| formula | space group | theory | remark | result |
|---|---|---|---|---|
| SrCl2·6H2O | P321 | r2SCAN+rVV10 and r2SCAN | signs depend on the cell's orientation | e11 component of the piezoelectric stress tensor 0.00 C/m²; e14 component of the piezoelectric stress tensor 0.02 C/m² |
| CaBr2·6H2O | P321 | r2SCAN+rVV10 and r2SCAN | signs depend on the cell's orientation | e11 component of the piezoelectric stress tensor -0.01 C/m²; e14 component of the piezoelectric stress tensor 0.04 C/m² |
| CdZn2S3 | Cc | DFT-r2SCAN | signs depend on the cell's orientation | e11 component of the piezoelectric stress tensor -0.17 C/m²; e12 component of the piezoelectric stress tensor 0.18 C/m²; e13 component of the piezoelectric stress tensor 0.00 C/m²; e15 component of the piezoelectric stress tensor -0.11 C/m²; e24 component of the piezoelectric stress tensor -0.12 C/m²; e26 component of the piezoelectric stress tensor 0.18 C/m² |
| CaLa2HfO6 | R3 | DFT-r2SCAN | signs depend on the cell's orientation | e11 component of the piezoelectric stress tensor -0.13 C/m²; e14 component of the piezoelectric stress tensor -0.04 C/m²; e15 component of the piezoelectric stress tensor -0.54 C/m²; e22 component of the piezoelectric stress tensor -0.10 C/m²; e31 component of the piezoelectric stress tensor -0.70 C/m²; e33 component of the piezoelectric stress tensor -2.21 C/m² |
| Sr3TiMo2O9 | C2 | r2SCAN+U and PBEsol+U | signs depend on the cell's orientation | e14 component of the piezoelectric stress tensor -0.23 C/m²; e16 component of the piezoelectric stress tensor 0.37 C/m²; e21 component of the piezoelectric stress tensor 0.17 C/m²; e22 component of the piezoelectric stress tensor 0.69 C/m²; e23 component of the piezoelectric stress tensor 0.19 C/m²; e25 component of the piezoelectric stress tensor -0.07 C/m² |
| Ag2SnSe2S | Cmc21 | r2SCAN+rVV10 and r2SCAN | signs depend on the cell's orientation | e15 component of the piezoelectric stress tensor -0.17 C/m²; e24 component of the piezoelectric stress tensor -0.10 C/m²; e31 component of the piezoelectric stress tensor -0.25 C/m²; e32 component of the piezoelectric stress tensor -0.27 C/m²; e33 component of the piezoelectric stress tensor 0.15 C/m² |
| Ag2MgSiSe4 | I-42m | r2SCAN+rVV10 and r2SCAN | signs depend on the cell's orientation | e14 component of the piezoelectric stress tensor -0.21 C/m²; e36 component of the piezoelectric stress tensor -0.28 C/m² |
| Zr2Ni2AlSb | I-42d | DFT-r2SCAN | signs depend on the cell's orientation | e14 component of the piezoelectric stress tensor -0.22 C/m²; e36 component of the piezoelectric stress tensor -0.20 C/m² |
| Ca4EuO(BO3)3 | Cm | r2SCAN and HSE06 | signs depend on the cell's orientation | e11 component of the piezoelectric stress tensor 0.26 C/m²; e12 component of the piezoelectric stress tensor 0.46 C/m²; e13 component of the piezoelectric stress tensor -0.14 C/m²; e15 component of the piezoelectric stress tensor 0.26 C/m²; e24 component of the piezoelectric stress tensor 0.33 C/m²; e26 component of the piezoelectric stress tensor 0.82 C/m² |
| BaMoO3 | C2221 | r2SCAN+U and PBEsol+U | signs depend on the cell's orientation | e14 component of the piezoelectric stress tensor 0.10 C/m²; e25 component of the piezoelectric stress tensor 0.31 C/m²; e36 component of the piezoelectric stress tensor 0.10 C/m² |
| Cd4Te2SeS | I-42m | r2SCAN+rVV10 and r2SCAN | signs depend on the cell's orientation | e14 component of the piezoelectric stress tensor 0.16 C/m²; e36 component of the piezoelectric stress tensor 0.16 C/m² |
| CdZnSe2 | Cm | r2SCAN+rVV10 and r2SCAN | signs depend on the cell's orientation | e31 component of the piezoelectric stress tensor 0.04 C/m²; e32 component of the piezoelectric stress tensor -0.13 C/m²; e33 component of the piezoelectric stress tensor 0.06 C/m²; e35 component of the piezoelectric stress tensor -0.10 C/m² |
| chalcopyrite AgAlTe2 | - | r2SCAN+rVV10 and r2SCAN | signs depend on the cell's orientation | e14 component of the piezoelectric stress tensor 0.13 C/m²; e36 component of the piezoelectric stress tensor 0.01 C/m² |
| RhSnSbO6 | P42nm | DFT-r2SCAN | signs depend on the cell's orientation | e15 component of the piezoelectric stress tensor -0.04 C/m²; e31 component of the piezoelectric stress tensor -0.03 C/m²; e33 component of the piezoelectric stress tensor 0.08 C/m² |
| BiGeF5 | P1 | DFT-r2SCAN | signs depend on the cell's orientation | e11 component of the piezoelectric stress tensor -0.94 C/m²; e12 component of the piezoelectric stress tensor -0.87 C/m²; e13 component of the piezoelectric stress tensor -0.30 C/m²; e14 component of the piezoelectric stress tensor -0.09 C/m²; e15 component of the piezoelectric stress tensor 0.10 C/m²; e16 component of the piezoelectric stress tensor -0.01 C/m² |
| Ba2ZnHfS5 | Cmc21 | r2SCAN+rVV10 and r2SCAN | signs depend on the cell's orientation | e15 component of the piezoelectric stress tensor -0.07 C/m²; e24 component of the piezoelectric stress tensor -0.09 C/m²; e31 component of the piezoelectric stress tensor -0.13 C/m²; e32 component of the piezoelectric stress tensor 0.11 C/m²; e33 component of the piezoelectric stress tensor 0.12 C/m² |
| Na4MgSi2Se6 | C2 | DFT-r2SCAN | signs depend on the cell's orientation | e34 component of the piezoelectric stress tensor 0.03 C/m²; e36 component of the piezoelectric stress tensor -0.03 C/m² |
| ScGaMoO6 | P42nm | DFT-r2SCAN | signs depend on the cell's orientation | e15 component of the piezoelectric stress tensor 1.25 C/m²; e31 component of the piezoelectric stress tensor 0.95 C/m²; e33 component of the piezoelectric stress tensor 0.49 C/m² |
| SiC | P3m1 | DFT-r2SCAN | signs depend on the cell's orientation | e15 component of the piezoelectric stress tensor 0.02 C/m²; e22 component of the piezoelectric stress tensor 0.03 C/m²; e31 component of the piezoelectric stress tensor -0.02 C/m²; e33 component of the piezoelectric stress tensor 0.06 C/m² |
| BaCu(SeO3)2 | Pmn21 | r2SCAN and HSE06 | signs depend on the cell's orientation | e15 component of the piezoelectric stress tensor 0.08 C/m²; e24 component of the piezoelectric stress tensor -0.05 C/m²; e31 component of the piezoelectric stress tensor 0.14 C/m²; e32 component of the piezoelectric stress tensor -0.25 C/m²; e33 component of the piezoelectric stress tensor -0.47 C/m² |
| Sr5CaAl2O8F2 | Fmm2 | DFT-r2SCAN | signs depend on the cell's orientation | e15 component of the piezoelectric stress tensor -0.10 C/m²; e24 component of the piezoelectric stress tensor -0.20 C/m²; e31 component of the piezoelectric stress tensor -0.03 C/m²; e32 component of the piezoelectric stress tensor -0.25 C/m²; e33 component of the piezoelectric stress tensor 0.34 C/m² |
| Sr5Ca3Si4 | Pm | DFT-r2SCAN | signs depend on the cell's orientation | e31 component of the piezoelectric stress tensor 0.00 C/m²; e32 component of the piezoelectric stress tensor -0.11 C/m²; e33 component of the piezoelectric stress tensor 0.11 C/m²; e35 component of the piezoelectric stress tensor 0.11 C/m² |
| SrAg2SiSeS3 | P1 | DFT-r2SCAN | signs depend on the cell's orientation | e31 component of the piezoelectric stress tensor 0.02 C/m²; e32 component of the piezoelectric stress tensor -0.29 C/m²; e33 component of the piezoelectric stress tensor -0.05 C/m²; e34 component of the piezoelectric stress tensor -0.19 C/m²; e35 component of the piezoelectric stress tensor 0.05 C/m²; e36 component of the piezoelectric stress tensor -0.03 C/m² |
| CaCoOS | P63mc | r2SCAN and HSE06 | signs depend on the cell's orientation | e15 component of the piezoelectric stress tensor 0.30 C/m²; e31 component of the piezoelectric stress tensor 0.51 C/m²; e33 component of the piezoelectric stress tensor -0.06 C/m² |
| Ca4Al6O12Te | I-43m | DFT-r2SCAN | signs depend on the cell's orientation | e14 component of the piezoelectric stress tensor 0.55 C/m² |
| Bi4MgO8 | P1 | DFT-r2SCAN | signs depend on the cell's orientation | e11 component of the piezoelectric stress tensor -1.16 C/m²; e12 component of the piezoelectric stress tensor -0.22 C/m²; e13 component of the piezoelectric stress tensor -0.35 C/m²; e14 component of the piezoelectric stress tensor -0.62 C/m²; e15 component of the piezoelectric stress tensor 0.51 C/m²; e16 component of the piezoelectric stress tensor -0.06 C/m² |
| InPSe3S | P1 | r2SCAN+rVV10 and r2SCAN | signs depend on the cell's orientation | e31 component of the piezoelectric stress tensor 0.14 C/m²; e32 component of the piezoelectric stress tensor -0.18 C/m²; e33 component of the piezoelectric stress tensor -0.05 C/m²; e34 component of the piezoelectric stress tensor 0.01 C/m²; e35 component of the piezoelectric stress tensor 0.05 C/m²; e36 component of the piezoelectric stress tensor -0.16 C/m² |
| PbGa2O4 | Ama2 | DFT-r2SCAN | signs depend on the cell's orientation | e15 component of the piezoelectric stress tensor -0.35 C/m²; e24 component of the piezoelectric stress tensor -0.39 C/m²; e31 component of the piezoelectric stress tensor -0.44 C/m²; e32 component of the piezoelectric stress tensor -0.27 C/m²; e33 component of the piezoelectric stress tensor 0.17 C/m² |
| Bi2Cu2O2SeS | P4mm | DFT-r2SCAN | signs depend on the cell's orientation | e15 component of the piezoelectric stress tensor 0.52 C/m²; e31 component of the piezoelectric stress tensor 0.64 C/m²; e33 component of the piezoelectric stress tensor 0.93 C/m² |
| Cr4OF11 | P2 | r2SCAN+U and HSE06 | signs depend on the cell's orientation | e34 component of the piezoelectric stress tensor 0.02 C/m²; e36 component of the piezoelectric stress tensor 0.00 C/m² |
| NH4VO(PO4)·H2O | P21 | r2SCAN+U+rVV10 and HSE06 | signs depend on the cell's orientation | e14 component of the piezoelectric stress tensor 0.04 C/m²; e16 component of the piezoelectric stress tensor 0.29 C/m²; e21 component of the piezoelectric stress tensor 0.28 C/m²; e22 component of the piezoelectric stress tensor 0.22 C/m²; e23 component of the piezoelectric stress tensor 0.06 C/m²; e25 component of the piezoelectric stress tensor -0.02 C/m² |
| BaBi2Ga2O7 | C2 | DFT-r2SCAN | signs depend on the cell's orientation | e14 component of the piezoelectric stress tensor 0.16 C/m²; e16 component of the piezoelectric stress tensor 0.25 C/m²; e21 component of the piezoelectric stress tensor 0.29 C/m²; e22 component of the piezoelectric stress tensor -0.05 C/m²; e23 component of the piezoelectric stress tensor 0.55 C/m²; e25 component of the piezoelectric stress tensor 0.08 C/m² |